Calculations on Li4Ag4Au in I4/mmm with r2SCAN yield a real part of the dielectric function at 633 nm of -17 and an imaginary permittivity ε″ at 633 nm of 6.0.
With r2SCAN, we obtain for Ni2AuAl in P4/mmm a real part of the dielectric function at 633 nm of -8.9 and an imaginary permittivity ε″ at 633 nm of 15.
Calculations on Ni3PdSe8 in C2/m with r²SCAN+rVV10 yield a real part of the dielectric function at 633 nm of -0.84 and an imaginary permittivity ε″ at 633 nm of 22.
With r2SCAN, we obtain for Yb4Rh7Sb6 in Im-3m a real part of the dielectric function at 633 nm of 0.45 and an imaginary permittivity ε″ at 633 nm of 20.